Simulation summary

[HSE06 on r2SCAN+rVV10 geometries] α-PbO2-type TiO2 with 1 Pb for Ti and 2 Ta for Ti in 16 formula units, lowest arrangement found, stress-free (remark: the same calculation in r2SCAN+rVV10 missed its lab check; the rutile cell can't hold a distortion that may lower it; the α-PbO2-type cell is partly reconstructed; these methods wrongly put other TiO2 phases below rutile; the α-PbO2-type cell's phonons weren't tested): E_rel (rutile reference) = -40.5 meV per formula unit